Simulation summary

[r²SCAN] ordered Hf0.5Zr0.5O2 (space group Cmmm), Li at an interstitial site (remark: this charge state isn't settled): distance between Li and its nearest neighbor O in the -1 charge state = 1.85 angstrom